r2SCAN run on hexagonal MgTaN2 in P63/mmc finished: maximum atomic magnetic moment μ_max = 0.29 μ_B, saturation magnetization = 0.00 T, lowest energy among non-FM spin configurations, referenced to FM = -32.7 meV per magnetic atom
r2SCAN run on MgVPt6 in Fm-3m finished: maximum atomic magnetic moment μ_max = 1.35 μ_B, saturation magnetization = 0.06 T, absolute DOS spin polarization at E_F = 32 %, lowest energy among non-FM spin configurations, referenced to FM = 60 meV per magnetic atom
r2SCAN+U run on monoclinic NaBa14GdNi16O32 in Pm (remark: the magnetic order is undecided) finished: maximum atomic magnetic moment μ_max = 6.86 μ_B, saturation magnetization = 0.08 T, lowest energy among non-FM spin configurations, referenced to FM = 0.0 meV per magnetic atom
r2SCAN run on Gd4Al2O9 in P21/c (remark: the magnetic order is undecided) finished: maximum atomic magnetic moment μ_max = 6.86 μ_B, saturation magnetization = 0.00 T, lowest energy among non-FM spin configurations, referenced to FM = -3 meV per magnetic atom
r2SCAN run on tetragonal W2Ni9Pt in I4/mmm finished: maximum atomic magnetic moment μ_max = 0.77 μ_B, saturation magnetization = 0.00 T, absolute DOS spin polarization at E_F = 0.00 %, lowest energy among non-FM spin configurations, referenced to FM = -51 meV per magnetic atom
r2SCAN run on orthorhombic ZrCoSi in Pnma (remark: the magnetic order is undecided) finished: maximum atomic magnetic moment μ_max = 0.84 μ_B, saturation magnetization = 0.21 T, absolute DOS spin polarization at E_F = 15 %, lowest energy among non-FM spin configurations, referenced to FM = 1 meV per magnetic atom
r2SCAN+U run on triclinic Ni11V8O32 in P-1 (remark: the magnetic order is undecided) finished: maximum atomic magnetic moment μ_max = 1.65 μ_B, saturation magnetization = 0.42 T, absolute DOS spin polarization at E_F = 100 %, lowest energy among non-FM spin configurations, referenced to FM = 3 meV per magnetic atom
HSE06 run on monoclinic Mg2NiW2TeO12 in P2/c finished: maximum atomic magnetic moment μ_max = 1.73 μ_B, saturation magnetization = 0.00 T, lowest energy among non-FM spin configurations, referenced to FM = -2 meV per magnetic atom
r2SCAN+U run on Nd3Cu2GeTaTe4S3O28 in P1 (remark: 4f moments left out) finished: maximum atomic magnetic moment μ_max = 0.73 μ_B, saturation magnetization = 0.00 T, lowest energy among non-FM spin configurations, referenced to FM = -0.6 meV per magnetic atom
r2SCAN0 run on monoclinic MnAl7Nb8O31F in Pm (remark: the magnetic order is undecided) finished: maximum atomic magnetic moment μ_max = 4.12 μ_B, saturation magnetization = 0.10 T
r2SCAN+U run on T′-phase lanthanum cuprate finished: maximum atomic magnetic moment μ_max = 0.56 μ_B, saturation magnetization = 0.00 T, lowest energy among non-FM spin configurations, referenced to FM = -153 meV per magnetic atom; vs experiment: La2CuO4 (Cmce): ordered moment 0.5 μB (for Cu, neutron diffraction)
r2SCAN+rVV10 run on cubic Mg12Zn3TcTe16 in I-43m (remark: the magnetic order is undecided) finished: maximum atomic magnetic moment μ_max = 3.53 μ_B, saturation magnetization = 0.06 T, lowest energy among non-FM spin configurations, referenced to FM = -1 meV per magnetic atom
r2SCAN run on cubic CoFe3N4 in P-43m finished: maximum atomic magnetic moment μ_max = 2.99 μ_B, saturation magnetization = 0.16 T, absolute DOS spin polarization at E_F = 35 %
r2SCAN run on orthorhombic La3CSb in Cmmm (remark: the magnetic order is undecided) finished: maximum atomic magnetic moment μ_max = 0.06 μ_B, saturation magnetization = 0.04 T, absolute DOS spin polarization at E_F = 2 %
r2SCAN run on cubic MnRh2Ir2Ga3 in F-43m finished: maximum atomic magnetic moment μ_max = 3.89 μ_B, saturation magnetization = 0.49 T, absolute DOS spin polarization at E_F = 26 %, lowest energy among non-FM spin configurations, referenced to FM = 37 meV per magnetic atom
BEEF-vdW run on orthorhombic gadolinium scandate finished: maximum atomic magnetic moment μ_max = 6.82 μ_B, saturation magnetization = 0.00 T, lowest energy among non-FM spin configurations, referenced to FM = -2 meV per magnetic atom
r2SCANh run on monoclinic SrAg7FeV7F48 in Cm (remark: the magnetic order is undecided) finished: maximum atomic magnetic moment μ_max = 3.97 μ_B, saturation magnetization = 0.05 T
r2SCAN run on triclinic Rb4Co2W2N7 in P-1 finished: maximum atomic magnetic moment μ_max = 2.36 μ_B, saturation magnetization = 0.04 T, lowest energy among non-FM spin configurations, referenced to FM = -97 meV per magnetic atom
r2SCAN run on rhombohedral Nb3Fe3Al2 in R-3m finished: maximum atomic magnetic moment μ_max = 2.46 μ_B, saturation magnetization = 0.00 T, absolute DOS spin polarization at E_F = 0.00 %, lowest energy among non-FM spin configurations, referenced to FM = -58 meV per magnetic atom
r2SCAN+U run on βII-lithium iron silicate finished: maximum atomic magnetic moment μ_max = 3.34 μ_B, saturation magnetization = 0.00 T, lowest energy among non-FM spin configurations, referenced to FM = -4 meV per magnetic atom
r2SCAN run on Ni5Cu10BN in P3m1 (remark: the magnetic order is undecided) finished: maximum atomic magnetic moment μ_max = 0.80 μ_B, saturation magnetization = 0.20 T, absolute DOS spin polarization at E_F = 42 %, lowest energy among non-FM spin configurations, referenced to FM = 1 meV per magnetic atom
r2SCAN+rVV10 run on orthorhombic CsV8MoSn6Sb5 in Cmmm finished: maximum atomic magnetic moment μ_max = 1.15 μ_B, saturation magnetization = 0.00 T, absolute DOS spin polarization at E_F = 0.00 %
r2SCAN run on monoclinic Ta13O33 in C2/m (remark: the magnetic order is undecided) finished: maximum atomic magnetic moment μ_max = 0.17 μ_B, saturation magnetization = 0.02 T, absolute DOS spin polarization at E_F = 78 %, lowest energy among non-FM spin configurations, referenced to FM = 0.0 meV per magnetic atom
r2SCAN+U run on triclinic CrTi16V7O40 in P1 (remark: the magnetic order is undecided) finished: maximum atomic magnetic moment μ_max = 2.44 μ_B, saturation magnetization = 0.09 T, lowest energy among non-FM spin configurations, referenced to FM = -7 meV per magnetic atom